DFT results

YAl3N4 (space group Cm), Rh on Y's site, an ordered alloy, with the pure elements as reservoirs
functional: r2SCAN with HSE06 band edges
remark: not checked against measurements
formation energy (E_F = E_g/2): 4.72 eV
ground-state defect charge for E_F − E_V = E_g/2: 1 e

H3O⁺-mediated Si–O bond hydrolysis in Si(OSiH3)F2–OSiH3 (SiO2 cluster model) in aqueous solution, 2 further explicit waters, etchant at 1 mol/L, associative path
functional: r2SCAN-D4/SMD//B3LYP-D4
remark: this method missed its lab check; probably too high, as the hydronium must stay beside the bond
ΔG of the reactant complex vs. separated reactants (25 °C): 33.4 kJ mol⁻¹
free energy of the Si–O bond-forming transition state TS1 relative to the isolated reactants at 25 °C: 78.4 kJ mol⁻¹
ΔG of the first intermediate (adduct) vs. separated reactants at 25 °C: 72.6 kJ mol⁻¹
G(TS2) − G(separated reactants) for H transfer at 25 °C: 72.2 kJ mol⁻¹
relative Gibbs energy of the adduct INT2 (25 °C, separated reactants as zero): 75.8 kJ mol⁻¹
Gibbs energy ΔG at 25 °C of the third intermediate (an adduct) referenced to infinitely separated reactants: 79.5 kJ mol⁻¹